Relaxed structures from a DFT study of interstitial Au at the 90° Shockley partial in Si (Fd-3m)

They can include metastable forms and reference structures, such as a clean host or a free molecule. Learned potentials proposed many of the starting structures, and made any amorphous part.

The defect in the dipole's cell (AuSi576, net moment 1 μB), relaxed in r2SCAN:
577
Lattice="18.8602 -18.9094 0.0129 21.0645 18.9094 -0.0214 0 0 15.3992" pbc="T T T"
Si 19.645 -16.149 0.019
Si 21.832 -15.349 0.02
Si 15.075 -12.991 0.016
Si 21.739 -12.993 0.014
Si 17.296 -12.199 0.018
Si 23.923 -12.165 0.012
Si 10.549 -9.863 0.016
Si 17.262 -9.835 0.013
Si 23.895 -9.825 0.008
Si 19.487 -9.052 0.012
Si 19.517 -6.692 0.011
Si 8.259 -5.884 0.01
Si 15.069 -5.895 0.005
Si 21.744 -5.903 0.008
Si 28.327 -5.949 0.019
Si 28.359 -3.609 0.018
Si 15.166 -3.53 0.004
Si 21.848 -3.544 0.008
Si 3.682 -2.758 0.02
Si 17.439 -2.756 0.004
Si 24.082 -2.755 -0.001
Si 17.736 -0.406 0.012
Si 1.094 0.398 0.03
Si 19.974 0.398 -0.006
Si 20.259 2.747 0.005
Si 34.013 2.732 0.012
Si 7.342 2.789 0.002
Si 13.745 2.895 0.017
Si 29.326 3.448 0.025
Si 22.51 3.542 0.004
Si 15.954 3.606 0.007
Si 36.23 3.555 0.008
Si 29.362 5.839 0.01
Si 16.016 5.941 0.009
Si 22.618 5.901 0.003
Si 31.611 6.647 -0.002
Si 18.226 6.711 0.003
Si 24.863 6.676 0.005
Si 24.893 9.043 0.002
Si 11.642 9.062 -0.01
Si 18.247 9.058 0.005
Si 13.846 9.829 0.025
Si 20.456 9.846 -0.003
Si 27.128 9.827 0.014
Si 20.423 12.201 -0.006
Si 27.103 12.203 0.002
Si 16.014 12.944 -0.012
Si 22.631 12.993 -0.005
Si 22.539 15.352 -0.007
Si 18.095 16.136 -0.007
Si 30.566 -2.881 0.125
Si 3.357 -0.399 0.081
Si 7.633 0.427 0.072
Si 13.819 12.163 0.058
Si 13.348 0.613 0.263
Si 31.082 -0.629 0.501
Si 11.136 0.617 1.256
Si 33.303 -0.619 1.575
Si 11.719 -3.425 1.806
Si 10.579 2.868 1.76
Si 16.331 -16.14 1.946
Si 18.531 -15.343 1.945
Si 18.426 -12.987 1.94
Si 25.025 -12.961 1.923
Si 13.902 -12.249 1.94
Si 20.632 -12.199 1.937
Si 13.895 -9.859 1.93
Si 20.596 -9.843 1.934
Si 27.185 -9.821 1.907
Si 16.134 -9.06 1.94
Si 29.403 -9.097 1.926
Si 9.431 -9.042 1.943
Si 22.803 -9.046 1.934
Si 29.393 -6.777 1.933
Si 16.166 -6.684 1.941
Si 22.827 -6.697 1.932
Si 9.435 -6.638 1.93
Si 18.412 -5.907 1.937
Si 25.041 -5.919 1.925
Si 11.686 -5.824 1.87
Si 25.127 -3.569 1.926
Si 4.834 -3.536 1.95
Si 18.515 -3.544 1.94
Si 33.724 -2.891 1.923
Si 20.765 -2.753 1.93
Si 14.056 -2.701 1.908
Si 27.596 -0.459 1.893
Si 21.041 -0.402 1.912
Si 23.311 0.388 1.861
Si 37.729 0.41 1.909
Si 23.621 2.737 1.916
Si 4.078 2.76 1.935
Si 16.967 2.756 1.936
Si 32.737 3.392 1.934
Si 19.193 3.546 1.932
Si 25.915 3.487 1.912
Si 6.229 3.607 1.906
Si 12.713 3.73 1.921
Si 32.727 5.807 1.92
Si 19.297 5.902 1.928
Si 25.99 5.864 1.919
Si 12.735 6.037 1.93
Si 14.949 6.741 1.934
Si 21.522 6.696 1.927
Si 8.343 6.766 1.862
Si 28.268 9.025 1.937
Si 14.952 9.069 1.944
Si 21.556 9.056 1.926
Si 23.781 9.844 1.925
Si 17.151 9.85 1.928
Si 17.114 12.194 1.925
Si 23.756 12.209 1.923
Si 19.31 12.983 1.919
Si 25.979 13.007 1.926
Si 19.217 15.332 1.908
Si 21.4 16.142 1.915
Si 21.095 18.502 1.923
Si 31.581 -5.996 2.019
Si 27.343 -2.81 1.951
Si 7.058 -2.707 1.957
Si 14.529 -0.373 2.009
Si 4.483 0.413 2.003
Si 16.746 0.401 1.96
Si 30.384 2.659 2
Si 28.253 6.624 1.956
Si 31.54 -3.668 2.086
Si 6.796 -0.34 2.108
Si 29.808 0.349 2.217
Si 11.234 -0.342 3.463
Au 31.952 0.134 3.5
Si 34.417 0.386 3.721
Si 9.47 3.683 3.696
Si 26.084 -9.077 3.839
Si 12.775 -9.031 3.847
Si 12.791 -6.632 3.825
Si 24.068 -2.762 3.847
Si 10.658 -2.649 3.754
Si 24.286 -0.408 3.82
Si 36.682 -0.443 3.812
Si 26.499 0.373 3.771
Si 34.018 2.731 3.836
Si 13.686 2.782 3.827
Si 22.523 3.539 3.842
Si 36.238 3.555 3.844
Si 22.63 5.903 3.845
Si 9.451 6.008 3.764
Si 24.877 6.681 3.841
Si 18.236 9.04 3.848
Si 24.911 9.057 3.844
Si 20.414 12.193 3.847
Si 27.146 12.25 3.846
Si 22.62 12.984 3.846
Si 22.52 15.341 3.842
Si 18.127 16.12 3.841
Si 19.65 -16.146 3.872
Si 21.836 -15.344 3.872
Si 15.077 -12.994 3.861
Si 21.735 -12.994 3.864
Si 17.298 -12.205 3.864
Si 23.926 -12.198 3.858
Si 10.548 -9.873 3.863
Si 23.886 -9.856 3.856
Si 17.266 -9.842 3.86
Si 19.49 -9.058 3.859
Si 26.081 -6.752 3.851
Si 19.519 -6.699 3.857
Si 28.295 -6.055 3.857
Si 15.052 -5.87 3.864
Si 21.742 -5.906 3.856
Si 8.322 -5.805 3.864
Si 28.298 -3.752 3.869
Si 21.843 -3.551 3.851
Si 34.815 -3.595 3.871
Si 15.125 -3.493 3.869
Si 8.31 -3.389 3.854
Si 3.656 -2.767 3.865
Si 17.418 -2.743 3.866
Si 3.339 -0.406 3.872
Si 17.72 -0.394 3.92
Si 1.108 0.405 3.851
Si 13.431 0.425 3.901
Si 19.99 0.396 3.87
Si 20.272 2.747 3.853
Si 26.989 2.697 3.871
Si 7.297 2.892 3.858
Si 15.902 3.554 3.856
Si 29.361 5.808 3.909
Si 15.993 5.906 3.857
Si 31.611 6.632 3.854
Si 18.208 6.689 3.851
Si 11.643 6.774 3.852
Si 11.638 9.094 3.858
Si 13.855 9.823 3.874
Si 20.445 9.837 3.85
Si 27.15 9.858 3.852
Si 13.838 12.148 3.904
Si 16.017 12.967 3.857
Si 30.424 -2.888 4.041
Si 29.326 3.404 3.967
Si 7.707 0.602 4.124
Si 29.814 -0.659 4.616
Si 9.91 0.607 5.125
Si 27.6 -0.616 5.559
Si 10.447 2.851 5.628
Si 11.709 -3.435 5.739
Si 37.742 0.404 5.739
Si 8.358 6.748 5.715
Si 16.314 -16.15 5.794
Si 18.519 -15.354 5.8
Si 18.418 -12.996 5.793
Si 25.025 -12.945 5.797
Si 13.942 -12.206 5.786
Si 20.625 -12.208 5.791
Si 20.585 -9.854 5.787
Si 13.914 -9.83 5.771
Si 27.194 -9.829 5.76
Si 22.792 -9.064 5.781
Si 29.4 -9.065 5.794
Si 9.429 -9.048 5.788
Si 16.15 -9.047 5.782
Si 16.178 -6.681 5.778
Si 22.808 -6.72 5.782
Si 29.397 -6.743 5.803
Si 9.433 -6.647 5.785
Si 25.017 -5.953 5.777
Si 31.603 -5.998 5.842
Si 18.422 -5.906 5.781
Si 11.68 -5.832 5.763
Si 4.819 -3.553 5.781
Si 25.068 -3.619 5.781
Si 18.528 -3.548 5.779
Si 27.275 -2.908 5.776
Si 20.776 -2.753 5.778
Si 33.712 -2.784 5.78
Si 7.028 -2.71 5.771
Si 14.016 -2.695 5.818
Si 21.056 -0.404 5.787
Si 33.466 -0.416 5.752
Si 4.322 0.407 5.824
Si 16.587 0.407 5.844
Si 23.292 0.403 5.767
Si 16.955 2.749 5.783
Si 4.082 2.772 5.785
Si 23.598 2.751 5.777
Si 19.189 3.539 5.775
Si 25.872 3.525 5.774
Si 32.863 3.505 5.789
Si 6.239 3.629 5.802
Si 12.66 3.584 5.754
Si 12.704 5.929 5.761
Si 19.295 5.899 5.775
Si 25.973 5.891 5.776
Si 32.785 5.88 5.777
Si 14.916 6.697 5.782
Si 21.524 6.687 5.771
Si 28.23 6.659 5.801
Si 14.936 9.037 5.795
Si 21.555 9.047 5.772
Si 28.259 9.046 5.783
Si 17.143 9.82 5.773
Si 23.781 9.832 5.77
Si 17.119 12.162 5.769
Si 23.751 12.197 5.768
Si 19.308 12.98 5.775
Si 25.972 12.992 5.769
Si 19.223 15.335 5.775
Si 21.409 16.145 5.771
Si 21.134 18.511 5.764
Si 31.582 -3.673 5.895
Si 6.53 -0.375 5.883
Si 14.265 -0.334 5.946
Si 30.636 2.665 5.883
Si 31.214 0.357 6.22
Si 9.815 -0.374 7.309
Si 10.407 -2.682 7.596
Si 24.42 -0.409 7.645
Si 26.725 0.341 7.563
Si 34.535 0.388 7.649
Si 9.466 3.675 7.588
Si 9.443 5.997 7.641
Si 19.652 -16.148 7.725
Si 21.837 -15.347 7.723
Si 15.075 -12.993 7.716
Si 21.742 -12.99 7.715
Si 17.296 -12.2 7.718
Si 23.926 -12.162 7.713
Si 10.548 -9.864 7.715
Si 17.262 -9.835 7.713
Si 23.899 -9.82 7.708
Si 12.784 -9.052 7.698
Si 19.487 -9.052 7.712
Si 26.106 -9.039 7.685
Si 12.813 -6.666 7.675
Si 19.515 -6.692 7.712
Si 26.124 -6.7 7.7
Si 8.258 -5.884 7.709
Si 15.068 -5.896 7.705
Si 21.742 -5.904 7.708
Si 28.337 -5.932 7.721
Si 28.381 -3.587 7.731
Si 34.808 -3.634 7.683
Si 8.185 -3.511 7.699
Si 15.166 -3.53 7.704
Si 21.842 -3.545 7.709
Si 3.683 -2.759 7.722
Si 17.438 -2.756 7.704
Si 24.074 -2.755 7.702
Si 17.736 -0.406 7.712
Si 36.739 -0.411 7.676
Si 1.108 0.4 7.745
Si 19.974 0.398 7.693
Si 20.259 2.748 7.704
Si 27.016 2.697 7.666
Si 34.022 2.718 7.723
Si 7.342 2.789 7.702
Si 13.745 2.894 7.715
Si 29.329 3.432 7.736
Si 22.509 3.543 7.703
Si 15.954 3.605 7.705
Si 36.234 3.553 7.709
Si 29.361 5.829 7.716
Si 16.016 5.941 7.706
Si 22.617 5.901 7.702
Si 31.608 6.645 7.698
Si 11.647 6.738 7.682
Si 18.226 6.711 7.701
Si 24.862 6.676 7.703
Si 24.892 9.043 7.701
Si 11.644 9.06 7.689
Si 18.247 9.058 7.702
Si 13.849 9.823 7.722
Si 20.457 9.845 7.698
Si 27.128 9.826 7.71
Si 20.424 12.2 7.699
Si 27.103 12.202 7.699
Si 16.02 12.941 7.687
Si 22.632 12.992 7.696
Si 22.54 15.351 7.696
Si 18.106 16.132 7.692
Si 3.365 -0.398 7.789
Si 7.632 0.427 7.772
Si 13.827 12.155 7.754
Si 30.597 -2.858 7.857
Si 13.349 0.612 7.962
Si 31.14 -0.623 8.397
Si 11.136 0.616 8.954
Si 33.341 -0.61 9.382
Si 11.719 -3.424 9.505
Si 10.58 2.867 9.46
Si 16.331 -16.145 9.646
Si 18.531 -15.343 9.647
Si 18.426 -12.987 9.64
Si 25.026 -12.961 9.623
Si 13.897 -12.254 9.639
Si 20.633 -12.197 9.638
Si 13.892 -9.862 9.63
Si 20.597 -9.842 9.633
Si 27.186 -9.822 9.606
Si 16.131 -9.062 9.64
Si 29.404 -9.099 9.624
Si 9.43 -9.04 9.641
Si 22.805 -9.043 9.634
Si 29.398 -6.779 9.63
Si 16.164 -6.686 9.641
Si 22.831 -6.693 9.631
Si 9.434 -6.636 9.629
Si 18.41 -5.908 9.637
Si 25.045 -5.911 9.624
Si 11.686 -5.823 9.569
Si 25.132 -3.56 9.626
Si 18.512 -3.544 9.64
Si 33.749 -2.901 9.628
Si 20.761 -2.753 9.631
Si 14.055 -2.701 9.608
Si 21.033 -0.401 9.617
Si 27.591 -0.431 9.582
Si 23.3 0.391 9.57
Si 37.726 0.405 9.623
Si 23.616 2.74 9.618
Si 4.082 2.76 9.638
Si 16.966 2.756 9.635
Si 32.731 3.39 9.633
Si 19.193 3.547 9.631
Si 25.909 3.492 9.615
Si 6.232 3.607 9.607
Si 12.714 3.729 9.62
Si 32.72 5.804 9.62
Si 19.297 5.902 9.627
Si 25.986 5.869 9.62
Si 12.736 6.036 9.63
Si 14.951 6.737 9.632
Si 21.522 6.696 9.627
Si 8.344 6.766 9.562
Si 28.266 9.03 9.634
Si 14.955 9.063 9.642
Si 21.555 9.055 9.627
Si 17.153 9.848 9.628
Si 23.78 9.844 9.625
Si 17.117 12.191 9.626
Si 23.756 12.209 9.624
Si 19.31 12.987 9.623
Si 25.979 13.007 9.625
Si 19.213 15.337 9.617
Si 21.399 16.141 9.618
Si 21.094 18.501 9.631
Si 31.593 -6.02 9.718
Si 4.835 -3.536 9.65
Si 27.348 -2.789 9.654
Si 7.058 -2.707 9.657
Si 14.529 -0.373 9.709
Si 4.49 0.414 9.708
Si 16.746 0.402 9.66
Si 30.378 2.647 9.72
Si 28.248 6.632 9.653
Si 31.575 -3.697 9.785
Si 6.8 -0.34 9.811
Si 29.783 0.344 10.005
Si 11.235 -0.342 11.162
Si 34.271 0.343 11.375
Si 9.472 3.682 11.396
Si 26.087 -9.072 11.538
Si 12.775 -9.03 11.546
Si 26.088 -6.745 11.548
Si 12.791 -6.631 11.524
Si 21.842 -3.551 11.55
Si 24.067 -2.76 11.545
Si 10.659 -2.648 11.454
Si 24.287 -0.406 11.524
Si 36.578 -0.415 11.488
Si 26.506 0.368 11.48
Si 33.99 2.708 11.527
Si 13.686 2.783 11.527
Si 22.521 3.539 11.544
Si 36.214 3.534 11.538
Si 22.628 5.902 11.546
Si 9.452 6.006 11.463
Si 24.875 6.682 11.543
Si 18.236 9.039 11.55
Si 24.91 9.058 11.545
Si 20.412 12.194 11.549
Si 27.146 12.252 11.545
Si 22.62 12.983 11.547
Si 22.518 15.34 11.543
Si 18.108 16.145 11.54
Si 19.651 -16.147 11.572
Si 21.836 -15.343 11.572
Si 15.066 -13.009 11.559
Si 21.736 -12.993 11.563
Si 17.29 -12.212 11.562
Si 23.927 -12.196 11.558
Si 10.546 -9.867 11.561
Si 23.889 -9.853 11.555
Si 17.262 -9.848 11.559
Si 19.487 -9.061 11.558
Si 19.518 -6.701 11.556
Si 28.303 -6.045 11.55
Si 15.052 -5.869 11.564
Si 21.741 -5.906 11.555
Si 8.322 -5.804 11.563
Si 28.323 -3.739 11.558
Si 34.816 -3.612 11.581
Si 15.125 -3.492 11.57
Si 8.311 -3.39 11.554
Si 3.655 -2.768 11.566
Si 17.417 -2.742 11.567
Si 3.339 -0.407 11.574
Si 17.718 -0.393 11.622
Si 1.108 0.404 11.553
Si 13.431 0.425 11.6
Si 19.987 0.397 11.575
Si 20.269 2.748 11.554
Si 26.982 2.698 11.573
Si 7.299 2.891 11.558
Si 15.902 3.554 11.556
Si 29.353 5.827 11.608
Si 15.993 5.906 11.559
Si 31.606 6.639 11.552
Si 18.208 6.689 11.551
Si 11.644 6.771 11.551
Si 11.638 9.09 11.557
Si 13.857 9.81 11.575
Si 20.445 9.838 11.551
Si 27.149 9.861 11.551
Si 13.842 12.13 11.605
Si 16.018 12.955 11.561
Si 30.458 -2.878 11.711
Si 29.318 3.431 11.664
Si 7.711 0.602 11.825
Si 29.885 -0.626 12.184
Si 9.912 0.607 12.826
Si 27.691 -0.62 13.223
Si 10.449 2.851 13.329
Si 11.709 -3.434 13.439
Si 33.416 -0.422 13.394
Si 37.697 0.395 13.414
Si 8.357 6.746 13.413
Si 21.104 18.509 13.449
Si 16.301 -16.154 13.49
Si 18.51 -15.356 13.494
Si 18.414 -12.997 13.49
Si 25.024 -12.946 13.496
Si 13.942 -12.204 13.483
Si 20.623 -12.209 13.489
Si 20.586 -9.853 13.486
Si 13.915 -9.829 13.47
Si 27.193 -9.832 13.458
Si 22.793 -9.062 13.479
Si 29.398 -9.069 13.491
Si 9.429 -9.046 13.489
Si 16.15 -9.047 13.481
Si 16.179 -6.68 13.478
Si 22.812 -6.716 13.48
Si 29.393 -6.748 13.498
Si 9.433 -6.646 13.485
Si 31.6 -6.01 13.534
Si 18.423 -5.905 13.48
Si 25.022 -5.947 13.473
Si 11.68 -5.831 13.463
Si 4.82 -3.554 13.48
Si 25.078 -3.611 13.474
Si 18.529 -3.547 13.479
Si 27.286 -2.902 13.459
Si 20.778 -2.752 13.478
Si 33.695 -2.788 13.479
Si 7.028 -2.71 13.471
Si 14.016 -2.695 13.518
Si 21.06 -0.403 13.49
Si 4.325 0.407 13.523
Si 16.585 0.408 13.546
Si 23.3 0.401 13.473
Si 16.954 2.75 13.484
Si 4.083 2.771 13.484
Si 23.598 2.751 13.478
Si 19.188 3.54 13.476
Si 25.872 3.524 13.479
Si 32.855 3.517 13.479
Si 6.239 3.628 13.501
Si 12.661 3.584 13.454
Si 12.704 5.929 13.462
Si 19.295 5.899 13.476
Si 25.973 5.891 13.478
Si 32.784 5.888 13.471
Si 14.916 6.696 13.485
Si 21.523 6.687 13.472
Si 28.226 6.671 13.502
Si 14.936 9.036 13.5
Si 21.555 9.047 13.472
Si 28.256 9.053 13.483
Si 17.143 9.817 13.476
Si 23.781 9.832 13.471
Si 17.118 12.159 13.473
Si 23.751 12.197 13.468
Si 19.303 12.988 13.472
Si 25.972 12.991 13.47
Si 19.211 15.346 13.47
Si 21.401 16.146 13.47
Si 31.574 -3.691 13.58
Si 6.532 -0.375 13.583
Si 14.263 -0.334 13.647
Si 30.629 2.692 13.566
Si 31.221 0.381 13.775
Si 9.816 -0.374 15.01
Si 26.777 0.326 15.24
Si 10.408 -2.682 15.297
Si 24.451 -0.411 15.341
Si 34.513 0.407 15.281
Si 9.466 3.675 15.287
Si 9.442 5.997 15.341
Si 12.785 -9.051 15.397
Si 26.101 -9.046 15.384
Si 12.813 -6.666 15.374
Si 26.116 -6.709 15.398
Si 34.795 -3.629 15.382
Si 8.185 -3.511 15.399
Si 36.715 -0.408 15.372
Si 27.024 2.689 15.363
Si 11.646 6.74 15.382
